First-principles data

Formula & Symmetry & Functional & Maximum ρλ over the transport axes [×10⁻¹⁶ Ω m²] \\
\hline
ZrIr$_6$Ga$_5$ & Cmmm & r2SCAN & 25.7 \\
CuAuSi & Fmmm & r2SCAN & 32.7 \\
Ti$_2$NbN$_3$ & Immm & r2SCAN & 9.31 \\
Rh$_2$GaAl$_8$ & C2/m & r2SCAN & 25.5 \\